In2MnZnF6 (space group Fm-3m), Al substituting for Zn, 1 in 4 by DFT (r2SCAN) (remark: doubtful: the moment doesn't fit the electron count, so bands are partly filled on this k-mesh) => net μ_spin per cell 19.89 Bohr magnetons, maximum local spin moment 4.420 Bohr magnetons